Calculated properties

When Ga(Cd) (site 2 of 3) in Cd₃Zn₃S₄Se₂ (P3m1, no. 156) (1 in 9) is calculated with PBEsol (remark: doubtful), the substitution energy E_sub is 0.68 eV.